DFT results

Within GGA-PBEsol, Sr5TaSb3O15 (space group P3m1) is found to have a volume of 13.3 Å³ per atom.